Ga3AlAs2Sb2 in Amm2, #38 / HSE06 / heat of formation: -0.3 eV/atom
HfOsAs in P-62m / GGA-PBEsol / heat of formation: -0.6 eV/atom
SrTeH2F4 in P-1, #2 / GGA-PBEsol / heat of formation: -1.7 eV/atom
VSn2S4Se2 in C2/m, sheet, 1 layer / rev-vdW-DF2 / heat of formation: -0.5 eV/atom
Ra2CaSeO6 in Fm-3m, #225 / GGA-PBEsol / heat of formation: -2.2 eV/atom
Ba3MnN3 in P63/m, #176 / BLYP (remark: doubtful: it includes the strain energy of another functional's geometry) / heat of formation: -1.0 eV/atom
Cs2CuMnI3Cl3 in Fmm2 / SevenNet-0 (machine-learned potential) / heat of formation: -1.2 eV/atom
Au8CuGe2 in C2/m, #12 / HSE06 (remark: doubtful: it includes the strain energy of another functional's geometry) / heat of formation: 0.1 eV/atom